Task: estimate the rev-vdW-DF2 result for Rh(PF3) on the Al/Rh-terminated (110) surface of RhAl.
Answer: d(Rh_ads–Al_surf), shortest 2.37 angstrom, shortest rhodium-rhodium bond from adsorbate to surface 2.79 angstrom, adsorbate Rh–P bond length 2.17 angstrom and adsorbate F–P bond length 1.59 angstrom